{"compound": "Sn3SbO8", "space_group": "Immm, No. 71", "method": "DFT-r2SCAN", "formation enthalpy [eV per atom]": -1.70}
{"compound": "intermetallic RuBe3", "space_group": "I4/mmm, No. 139", "method": "DFT-r2SCAN", "formation enthalpy [eV per atom]": -0.35}
{"compound": "Ni2(AsO4)Cl", "space_group": "I41/amd, No. 141", "method": "DFT-r2SCAN", "formation enthalpy [eV per atom]": -1.18}
{"compound": "AgGa2Si2AsP4", "space_group": "P1, No. 1", "method": "DFT-r2SCAN", "formation enthalpy [eV per atom]": -0.27}